Within DFT-r2SCAN, an O atom (bonded to 1 In and 3 Zn; 3.87 Å from the defect) at interstitial H (charge -1; as a hydroxyl; nearest metals Zn at 2.2 Å, In at 2.4 Å, In at 2.6 Å, Zn at 2.7 Å and Zn at 2.8 Å) in amorphous phase of In-Ga-Zn-O with 2:1:3 cation stoichiometry (remark: not checked against measurements; a learned potential made the glass; it may ionize in a larger cell; metals trap two of the electrons, and in HSE06 such forms are almost never as stable as charge +1; without the cell's charged background, about 0.2 eV higher per unit of positive charge; with the core hole its sign may differ) is found to have an initial-state O 1s core-level binding energy shift relative to the O average in the defect-free film of 0.07 eV and a defect-induced initial-state shift in the O 1s binding energy of the same atom of -0.08 eV. Within DFT-r2SCAN, an O atom (bonded to 2 In and 2 Zn; 3.65 Å from the defect) at interstitial H (charge -1; as H on metal; nearest metals Zn at 1.7 Å, Zn at 1.8 Å, In at 2.9 Å, Zn at 3.0 Å and Zn at 3.2 Å) in amorphous oxide of In and Zn in the atomic ratio 1:2 (remark: not checked against measurements; a learned potential made the glass; usually not the lowest form at this charge; without the cell's charged background, about 0.2 eV higher per unit of positive charge; with the core hole its sign may differ) is found to have an initial-state O 1s core-level binding energy shift relative to the O average in the defect-free film of 0.04 eV and a defect-induced initial-state shift in the O 1s binding energy of the same atom of -0.09 eV. An O atom (bonded to 1 In, 1 Ga and 1 Zn; 3.84 Å from the defect) at an O vacancy holding one H (charge -1; as H on metal; the missing O was bonded to 1 In, 1 Ga and 2 Zn; nearest metals In at 1.6 Å, Ga at 1.6 Å, Zn at 2.5 Å, Ga at 2.9 Å and Zn at 2.9 Å) in amorphous In-Ga-Zn oxide (In:Ga:Zn = 1:1:2) was studied in DFT-r2SCAN (remark: not checked against measurements; a learned potential made the glass; metals trap two of the electrons, and in HSE06 such forms are almost never as stable as charge +1; without the cell's charged background, about 0.2 eV higher per unit of positive charge; with the core hole its sign may differ), where its initial-state O 1s core-level binding energy shift relative to the O average in the defect-free film equals -0.25 eV and its defect-induced initial-state shift in the O 1s binding energy of the same atom equals 0.12 eV. An O atom (bonded to 1 Ga and 2 Zn; to 1 In, 1 Ga and 1 Zn without the defect; 2.12 Å from the defect) at an O vacancy (charge +2; the missing O was bonded to 1 In and 2 Zn; nearest metals Zn at 2.0 Å, In at 2.2 Å, Zn at 2.4 Å, Ga at 2.7 Å and Ga at 2.7 Å) in amorphous InGaZnO4 was studied in DFT-r2SCAN (remark: not checked against measurements; a learned potential made the glass; without the cell's charged background, about 0.2 eV higher per unit of positive charge; with the core hole its sign may differ), where its initial-state O 1s core-level binding energy shift relative to the O average in the defect-free film equals -0.11 eV and its defect-induced initial-state shift in the O 1s binding energy of the same atom equals -0.13 eV. Within DFT-r2SCAN, an O atom (bonded to 4 In; 3.64 Å from the defect) at interstitial H (charge +1; as a hydroxyl; nearest metals In at 2.8 Å, Zn at 2.8 Å, In at 2.9 Å, Ga at 3.4 Å and In at 3.7 Å) in amorphous In-Ga-Zn oxide (In:Ga:Zn = 10:1:1) (remark: not checked against measurements; a learned potential made the glass; includes a lasting rearrangement of the glass; without the cell's charged background, about 0.2 eV higher per unit of positive charge; with the core hole its sign may differ) is found to have an initial-state O 1s core-level binding energy shift relative to the O average in the defect-free film of 0.00 eV and a defect-induced initial-state shift in the O 1s binding energy of the same atom of 0.26 eV. An O atom (neighbours Zn at 2.06 Å (which has 5 O), In at 2.07 Å (5 O), In at 2.13 Å (5 O), In at 2.52 Å (4 O); 3.06 Å from the defect) at an O vacancy holding one H (charge -1; as H on metal; the missing O was bonded to 4 In; nearest metals In at 1.9 Å, In at 2.0 Å, In at 2.3 Å, In at 2.9 Å and Zn at 3.7 Å) in amorphous oxide of In and Zn in the atomic ratio 5:1 was studied in DFT-r2SCAN (remark: not checked against measurements; a learned potential made the glass; it may ionize in a larger cell; metals trap two of the electrons, and in HSE06 such forms are almost never as stable as charge +1; without the cell's charged background, about 0.2 eV higher per unit of positive charge; with the core hole its sign may differ), where its initial-state O 1s core-level binding energy shift relative to the O average in the defect-free film equals -0.31 eV and its defect-induced initial-state shift in the O 1s binding energy of the same atom equals -0.48 eV. An O atom (bonded to 3 Ga; to 4 Ga without the defect; 3.81 Å from the defect) at an O vacancy holding two H (charge 0; as two H on metals; the missing O was bonded to 2 Ga and 1 Zn; nearest metals Ga at 1.8 Å, Ga at 2.4 Å, Zn at 2.6 Å, Ga at 3.0 Å and Ga at 3.6 Å) in amorphous phase of In-Ga-Zn-O with 1:4:1 cation stoichiometry was studied in DFT-r2SCAN (remark: not checked against measurements; a learned potential made the glass; includes a lasting rearrangement of the glass; with the core hole its sign may differ), where its initial-state O 1s core-level binding energy shift relative to the O average in the defect-free film equals 0.46 eV and its defect-induced initial-state shift in the O 1s binding energy of the same atom equals -0.33 eV. Within DFT-r2SCAN, an O atom (bonded to 3 Ga; 2.59 Å from the defect) at interstitial H (charge -1; as a hydroxyl; nearest metals Ga at 2.4 Å, Ga at 2.5 Å, Ga at 2.6 Å, Ga at 2.6 Å and In at 2.8 Å) in amorphous oxide of In and Ga in the atomic ratio 1:2 (remark: not checked against measurements; a learned potential made the glass; metals trap two of the electrons, and in HSE06 such forms are almost never as stable as charge +1; includes a lasting rearrangement of the glass; without the cell's charged background, about 0.2 eV higher per unit of positive charge; with the core hole its sign may differ) is found to have an initial-state O 1s core-level binding energy shift relative to the O average in the defect-free film of 0.07 eV and a defect-induced initial-state shift in the O 1s binding energy of the same atom of 0.03 eV.